DFT results

We ran r2SCAN with half a core hole on an O atom (neighbours Ga at 1.91 Å (which has 5 O), In at 2.08 Å (5 O), In at 2.12 Å (6 O)) in amorphous mixed oxide of indium, gallium and zinc in the atomic proportions 3:2:1 (defect-free quenched configuration #3, spectral broadening 1 eV, measured ZnO peak used as the energy calibration standard) (remark: not checked against measurements; a learned potential made the glass) and found that its O K-edge XAS peak cross-section (1st of 3 peaks) is 1.12 Mb, its maximum cross-section σ_max of O K-edge absorption peak 2 of 3 is 0.62 Mb and its absolute height of the 3rd of 3 oxygen K-edge absorption peaks is 0.87 Mb.
When an O atom (of a hydroxyl; neighbours Ga at 1.85 Å (which has 4 O), Zn at 2.12 Å (4 O); H at 0.982 Å; 0.98 Å from the defect) at interstitial H (charge +1; as a hydroxyl; nearest metals Ga at 2.3 Å, Zn at 2.4 Å, Zn at 2.8 Å, Ga at 3.0 Å and Ga at 3.3 Å) in amorphous Ga-Zn oxide (Ga:Zn = 5:1) (1 eV broadening, energy scale calibrated to ZnO's measured peak) is calculated with r2SCAN with a full core hole (remark: not checked against measurements; a learned potential made the glass), the O K-edge XAS peak cross-section (1st of 2 peaks) is 1.32 Mb and the maximum cross-section σ_max of O K-edge absorption peak 2 of 2 is 0.86 Mb.
We ran r2SCAN with half a core hole on an O atom (neighbours Ga at 1.93 Å (which has 5 O), Zn at 2.00 Å (5 O), Zn at 2.01 Å (4 O), Zn at 2.06 Å (4 O)) in amorphous Ga-Zn mixed oxide with a molar Ga-to-Zn ratio of 1:1 (defect-free quenched configuration #2, spectral broadening 1 eV, measured ZnO peak used as the energy calibration standard) (remark: not checked against measurements; a learned potential made the glass) and found that its O K-edge XAS peak cross-section (1st of 2 peaks) is 1.29 Mb and its maximum cross-section σ_max of O K-edge absorption peak 2 of 2 is 0.63 Mb.
When an O atom (neighbours Ga at 1.83 Å (which has 4 O), Ga at 1.85 Å (4 O), Zn at 2.06 Å (4 O)) in amorphous InGaZnO4 of low density (5.53 g/cm³) (defect-free, quenched sample 8, 1 eV broadening, energy scale calibrated to ZnO's measured peak) is calculated with r2SCAN with half a core hole (remark: not checked against measurements; a learned potential made the glass), the O K-edge XAS peak cross-section (1st of 4 peaks) is 1.13 Mb, the maximum cross-section σ_max of O K-edge absorption peak 2 of 4 is 1.18 Mb, the absolute height of the 3rd of 4 oxygen K-edge absorption peaks is 0.54 Mb and the oxygen K-edge X-ray absorption cross section at peak 4 of 4 is 0.52 Mb.
We ran r2SCAN with half a core hole on an O atom (of a hydroxyl; neighbours Ga at 1.84 Å (which has 4 O), Ga at 1.89 Å (5 O); H at 1.027 Å; 1.03 Å from the defect) at interstitial H (charge +1; as a hydroxyl; nearest metals Ga at 2.3 Å, Ga at 2.5 Å, In at 2.8 Å, Ga at 2.8 Å and In at 3.3 Å) in amorphous In-Ga mixed oxide with a molar In-to-Ga ratio of 1:5 (broadening of 1 eV, energy axis shifted so the ZnO peak matches experiment) (remark: not checked against measurements; a learned potential made the glass; includes a lasting rearrangement of the glass) and found that its σ_peak of the O K-edge absorption (single peak) is 1.62 Mb.
When an O atom (of a hydroxyl; neighbours Ga at 1.91 Å (which has 4 O), In at 2.29 Å (6 O), In at 2.33 Å (6 O); H at 0.991 Å; 0.99 Å from the defect) at interstitial H (charge +1; as a hydroxyl; nearest metals Ga at 2.4 Å, Ga at 2.5 Å, In at 2.5 Å, Ga at 2.6 Å and In at 2.8 Å) in amorphous In-Ga mixed oxide with a molar In-to-Ga ratio of 1:2 (broadening of 1 eV, energy axis shifted so the ZnO peak matches experiment) is calculated with r2SCAN with a full core hole (remark: not checked against measurements; a learned potential made the glass), the O K-edge XAS peak cross-section (1st of 3 peaks) is 1.03 Mb, the maximum cross-section σ_max of O K-edge absorption peak 2 of 3 is 1.10 Mb and the absolute height of the 3rd of 3 oxygen K-edge absorption peaks is 1.12 Mb.
We ran r2SCAN with a full core hole on an O atom (neighbours In at 2.12 Å (which has 6 O), In at 2.14 Å (6 O), In at 2.16 Å (5 O)) in amorphous In2O3 (defect-free quenched configuration #6, spectral broadening 1 eV, measured ZnO peak used as the energy calibration standard) (remark: not checked against measurements; a learned potential made the glass) and found that its O K-edge XAS peak cross-section (1st of 2 peaks) is 1.04 Mb and its maximum cross-section σ_max of O K-edge absorption peak 2 of 2 is 0.84 Mb.
When an O atom (neighbours Zn at 1.91 Å (which has 3 O), Zn at 1.98 Å (4 O), Zn at 2.05 Å (4 O), In at 2.27 Å (5 O); 1.65 Å from the defect) at an O vacancy (charge +2; the missing O was bonded to 4 Zn; nearest metals Zn at 1.9 Å, Zn at 2.2 Å, Zn at 2.5 Å, Zn at 2.5 Å and Zn at 3.3 Å) in amorphous In-Zn mixed oxide with a molar In-to-Zn ratio of 1:5 (broadening of 1 eV, energy axis shifted so the ZnO peak matches experiment) is calculated with r2SCAN with half a core hole (remark: not checked against measurements; a learned potential made the glass), the O K-edge XAS peak cross-section (1st of 4 peaks) is 1.19 Mb, the maximum cross-section σ_max of O K-edge absorption peak 2 of 4 is 0.82 Mb, the absolute height of the 3rd of 4 oxygen K-edge absorption peaks is 0.51 Mb and the oxygen K-edge X-ray absorption cross section at peak 4 of 4 is 0.52 Mb.
We ran LAK with a full core hole on r2SCAN geometries on an O atom (neighbours In at 2.14 Å (which has 5 O), In at 2.19 Å (5 O), In at 2.31 Å (4 O), In at 2.54 Å (6 O); 2.1 Å from the defect) at an O vacancy (charge 0; the missing O was bonded to 3 In; nearest metals In at 1.9 Å, In at 2.0 Å, In at 2.5 Å, Zn at 3.0 Å and Zn at 3.1 Å) in amorphous In-Zn mixed oxide with a molar In-to-Zn ratio of 2:1 (broadening of 1 eV, energy axis shifted so the ZnO peak matches experiment) (remark: not checked against measurements; a learned potential made the glass) and found that its O K-edge XAS peak cross-section (1st of 3 peaks) is 0.96 Mb, its maximum cross-section σ_max of O K-edge absorption peak 2 of 3 is 0.65 Mb and its absolute height of the 3rd of 3 oxygen K-edge absorption peaks is 0.41 Mb.
When an O atom (of a hydroxyl; neighbours In at 2.17 Å (which has 5 O), In at 2.37 Å (6 O), In at 2.55 Å (6 O); H at 0.993 Å; 0.99 Å from the defect) at interstitial H (charge +1; as a hydroxyl; nearest metals In at 2.4 Å, Zn at 2.6 Å, In at 2.6 Å, In at 2.9 Å and Ga at 3.0 Å) in amorphous mixed oxide of indium, gallium and zinc in the atomic proportions 3:1:1 (broadening of 1 eV, energy axis shifted so the ZnO peak matches experiment) is calculated with LAK with a full core hole on r2SCAN geometries (remark: not checked against measurements; a learned potential made the glass), the O K-edge XAS peak cross-section (1st of 2 peaks) is 1.27 Mb and the maximum cross-section σ_max of O K-edge absorption peak 2 of 2 is 0.40 Mb.
We ran LAK with a full core hole on r2SCAN geometries on an O atom (of a hydroxyl; neighbours Ga at 1.94 Å (which has 4 O), In at 2.29 Å (5 O), In at 2.35 Å (6 O); H at 0.978 Å; 0.98 Å from the defect) at interstitial H (charge +1; as a hydroxyl; nearest metals Ga at 2.4 Å, In at 2.6 Å, In at 2.7 Å, In at 3.4 Å and In at 3.6 Å) in amorphous In-Ga mixed oxide with a molar In-to-Ga ratio of 3:1 (broadening of 1 eV, energy axis shifted so the ZnO peak matches experiment) (remark: not checked against measurements; a learned potential made the glass) and found that its O K-edge XAS peak cross-section (1st of 3 peaks) is 1.91 Mb, its maximum cross-section σ_max of O K-edge absorption peak 2 of 3 is 0.82 Mb and its absolute height of the 3rd of 3 oxygen K-edge absorption peaks is 0.43 Mb.
When the mean spectrum of 8 random O atoms in amorphous Ga-Zn mixed oxide with a molar Ga-to-Zn ratio of 2:1 (defect-free quenched configuration #2, spectral broadening 1 eV, measured ZnO peak used as the energy calibration standard) is calculated with LAK with a full core hole on r2SCAN geometries (remark: not checked against measurements; a learned potential made the glass), the σ_peak of the O K-edge absorption (single peak) is 1.07 Mb.